According to r²SCAN+rVV10, zincblende GaN with 33.3% Lu cation substitution (fully relaxed, single Ga32Lu16N48 SQS) has an effective coordination number of gallium of 4.0, a mean Ga bond length of 1.970 angstrom, an effective coordination number of lutetium of 4.0, a mean Lu bond length of 2.163 angstrom, an effective coordination number of nitrogen of 3.8 and a mean N bond length of 2.014 angstrom.
At the r²SCAN+rVV10 level, wurtzite-type GaN with neodymium substituted on 33.3% of the cation sites (fully relaxed, single Ga32Nd16N48 SQS) shows an effective coordination number of gallium of 3.9, a mean Ga bond length of 1.978 angstrom, an effective coordination number of neodymium of 4.0, a mean Nd bond length of 2.322 angstrom, an effective coordination number of nitrogen of 3.3 and a mean N bond length of 2.023 angstrom.
According to r²SCAN+rVV10, wurtzite GaN co-doped with Ca (8.33% of cation sites) and Zr (8.33% of cation sites) ((0001) film, biaxial strain ε = 0%, one quasi-random cation arrangement in a Ga40Ca4Zr4N48 cell) has an effective coordination number of gallium of 3.9, a mean Ga bond length of 1.954 angstrom, an effective coordination number of calcium of 4.0, a mean Ca bond length of 2.266 angstrom, an effective coordination number of zirconium of 4.1 and a mean Zr bond length of 2.075 angstrom.
At the r²SCAN+rVV10 level, wurtzite GaN with Lu on 33.3% of the cation sites ((0001) film at -1% biaxial strain, one quasi-random Ga32Lu16N48 cell) shows an effective coordination number of gallium of 4.0, a mean Ga bond length of 1.962 angstrom, an effective coordination number of lutetium of 4.0, a mean Lu bond length of 2.159 angstrom, an effective coordination number of nitrogen of 3.7 and a mean N bond length of 2.005 angstrom.
According to r²SCAN+rVV10, cubic (B1) GaN with 2.08% cation-site Mg and 2.08% anion-site O substitution (fully relaxed, single Ga47MgN47O SQS) has an effective coordination number of gallium of 6.0, a mean Ga bond length of 2.104 angstrom, an effective coordination number of magnesium of 6.0, a mean Mg bond length of 2.156 angstrom, an effective coordination number of nitrogen of 6.0 and a mean N bond length of 2.104 angstrom.
At the r²SCAN+rVV10 level, wurtzite-structure GaN alloyed with Sc at 33.3% cation-site occupancy, Sc atoms filling entire columns along c (unstrained Ga32Sc16N48 supercell) shows an effective coordination number of gallium of 4.0, a mean Ga bond length of 1.957 angstrom, an effective coordination number of scandium of 4.0, a mean Sc bond length of 2.080 angstrom, an effective coordination number of nitrogen of 3.9 and a mean N bond length of 1.990 angstrom.
According to r²SCAN+rVV10, Ga,F-codoped polar orthorhombic ZrO2 (Pca2₁) with Ga on 12.5% of cation sites and F on 6.25% of anion sites (fully relaxed, single Zr28Ga4O60F4 SQS) has an effective coordination number of gallium of 5.1, a mean Ga bond length of 1.972 angstrom, an effective coordination number of zirconium of 6.4, a mean Zr bond length of 2.131 angstrom, an effective coordination number of oxygen of 3.2 and a mean O bond length of 2.108 angstrom.
According to r²SCAN+rVV10, GaN:Zn,Hf (8.33 and 8.33 cat%, respectively), layered hexagonal structure with the layers fixed flat (fully relaxed, single Ga40Zn4Hf4N48 SQS) has an effective coordination number of gallium of 3.6, a mean Ga bond length of 1.948 angstrom, an effective coordination number of zinc of 3.4, a mean Zn bond length of 2.012 angstrom, an effective coordination number of hafnium of 4.4 and a mean Hf bond length of 2.073 angstrom.
According to r²SCAN+rVV10, w-GaN:(Be,O) with Be substituting 2.08% of cations and O substituting 2.08% of anions (fully relaxed, single Ga47BeN47O SQS) has an effective coordination number of gallium of 4.0, a mean Ga bond length of 1.942 angstrom, an effective coordination number of beryllium of 3.1, a mean Be bond length of 1.737 angstrom, an effective coordination number of nitrogen of 4.0 and a mean N bond length of 1.937 angstrom.
At the r²SCAN+rVV10 level, GaN:Mg,Hf (25 and 25 cat%, respectively), layered hexagonal structure with the layers fixed flat (fully relaxed, single Ga24Mg12Hf12N48 SQS) shows an effective coordination number of gallium of 4.0, a mean Ga bond length of 1.999 angstrom, an effective coordination number of magnesium of 4.6, a mean Mg bond length of 2.134 angstrom, an effective coordination number of hafnium of 4.6 and a mean Hf bond length of 2.095 angstrom.
According to r²SCAN+rVV10, wurtzite GaN with Ca on 8.33% of the cation sites and Si on 8.33% of the cation sites ((0001) film at +2% biaxial strain, one quasi-random Ga40Ca4Si4N48 cell) has an effective coordination number of gallium of 3.9, a mean Ga bond length of 1.961 angstrom, an effective coordination number of calcium of 4.0, a mean Ca bond length of 2.254 angstrom, an effective coordination number of silicon of 3.9 and a mean Si bond length of 1.802 angstrom.
According to r²SCAN+rVV10, wurtzite GaN co-doped with Zn (12.5% of cation sites) and Sn (12.5% of cation sites) (fully relaxed, single Ga36Zn6Sn6N48 SQS) has an effective coordination number of gallium of 3.9, a mean Ga bond length of 1.949 angstrom, an effective coordination number of tin of 4.0, a mean Sn bond length of 2.051 angstrom, an effective coordination number of zinc of 4.0 and a mean Zn bond length of 2.026 angstrom.
At the r²SCAN+rVV10 level, wurtzite-type GaN with yttrium substituted on 25% of the cation sites (fully relaxed, single Ga36Y12N48 SQS) shows an effective coordination number of gallium of 4.0, a mean Ga bond length of 1.965 angstrom, an effective coordination number of yttrium of 4.0, a mean Y bond length of 2.227 angstrom, an effective coordination number of nitrogen of 3.7 and a mean N bond length of 1.998 angstrom.
At the r²SCAN+rVV10 level, Gd-doped layered hexagonal GaN (16.7% of cation sites, layers held flat) (Ga40Gd8N48 SQS supercell, one configuration, coherent with wurtzite (0001) at -3% biaxial strain) shows an effective coordination number of gallium of 3.2, a mean Ga bond length of 1.870 angstrom, an effective coordination number of gadolinium of 4.0, a mean Gd bond length of 2.251 angstrom, an effective coordination number of nitrogen of 2.9 and a mean N bond length of 1.887 angstrom.
According to r²SCAN+rVV10, wurtzite GaN doped with Hf (18.8% of cation sites), charge-compensated by cation vacancies (6.25% of cation sites) (fully relaxed, single Ga36Hf9N48 SQS) has an effective coordination number of gallium of 3.9, a mean Ga bond length of 1.948 angstrom, an effective coordination number of hafnium of 4.0, a mean Hf bond length of 2.050 angstrom, an effective coordination number of nitrogen of 3.7 and a mean N bond length of 1.965 angstrom.
According to r²SCAN+rVV10, t-Hf0.5Zr0.5O2:Ga (P42/nmc) with 6.25% Ga on the cation sublattice and 1.56% charge-compensating V_O on the O sublattice (in-plane lattice fixed to the polar phase's (111) plane at +2% biaxial strain, most stable orientation of this phase, one Hf15Zr15Ga2O63 special quasirandom structure) (remark: the tetragonal cell is distorted, and is tetragonal only on average) has an effective coordination number of gallium of 4.1, a mean Ga bond length of 1.898 angstrom, an effective coordination number of hafnium of 6.0, a mean Hf bond length of 2.106 angstrom, an effective coordination number of zirconium of 6.6 and a mean Zr bond length of 2.156 angstrom.